DFT results

first transition state in the aqueous cleavage of the Mo-N bond of MoO2(OH)-NHMoO2OH (a cluster model of the oxidised surface of a nitride of Mo) by HF2⁻, 3 further explicit waters, etchant at 1 mol/L, a path on which the metal first binds the new group; at this point: Mo-F forms | ωB97M-V/SMD//B3LYP-D4 | Wiberg bond index (WBI) for the Mo-N bond to the departing group 0.52 | IAO charge on the central Mo atom 1.82 e | IAO partial charge of the leaving nitrogen atom -0.94 e | Mo-F Wiberg bond order (forming bond) 0.04